Calculated properties

At the PBE level, the (100) surface of Sc5AlN6 (space group C2/m) (13.4 Å film) shows a mean distance to the nearest neighbour of 2.164 Å, a distance between the film's outermost nuclei of 11.03 Å and a shortest distance between two atoms of 2.101 Å.
According to PBE+D3(BJ), an isolated sheet of monoclinic In3Ga3S2Se4 (space group Cm) (1 monolayer) has a mean distance to the nearest neighbour of 2.509 Å, a height between the outermost atoms of 5.185 Å, a lattice constant a of 3.837 Å and a lattice constant b of 19.90 Å.
According to PBE, the orthorhombic TaNbAsP (010) surface (space group Imm2) (slab thickness = 6.8 Å) has a mean distance to the nearest neighbour of 2.522 Å, a distance between the film's outermost nuclei of 5.645 Å and a shortest distance between two atoms of 2.476 Å.
At the PBE level, a (11-20)-oriented surface of hexagonal Li3As (lithium arsenide) (space group P6/mmm) (slab thickness = 4.5 Å) shows a mean distance to the nearest neighbour of 2.429 Å, a distance between the film's outermost nuclei of 2.450 Å and a shortest distance between two atoms of 2.417 Å.